monoclinic (P21/c) Hf0.5Zr0.5O2 with Ti on 6.25% of the cation sites, clamped to the polar phase's (111) plane at +3% biaxial strain, in its own lowest orientation, one quasi-random Hf15Zr15Ti2O64 cell; r2SCAN+rVV10; mean Born effective charge of Ti: 5.15 e; mean Born effective charge of Hf: 5.23 e; mean Born effective charge of Zr: 5.29 e; mean Born effective charge of O: -2.63 e
polar Pca2₁ phase of HfO2 with 6.25 cat.% Ti, (001) film, -2% epitaxial strain, one Hf30Ti2O64 SQS supercell; r2SCAN+rVV10; mean Born effective charge of Ti: 5.17 e; mean Born effective charge of Hf: 5.24 e; mean Born effective charge of O: -2.62 e